Simulation summary

Task: estimate the transition-state theory on optB88-vdW//r2SCAN+rVV10 result for the reaction nPrCOOH → C4H7O2* + H* (by O-H scission, opening one of the surface's Si-O bonds; nPrCOOH = butanoic acid) on methylated amorphous SiO$_2$ with 2.8 Si-CH$_3$/nm² and 1.4 OH/nm² (model of SiOCH) (1.45 nm² cell, gas at 10 Pa) (remark: r2SCAN+rVV10 missed its lab check on sticking probabilities; one patch of a glass that a learned potential made; the slab may have a lower form; with estimated vibrations).
Answer: log10 of the rate constant from the adsorbed state in s⁻¹ at 250 °C -4.3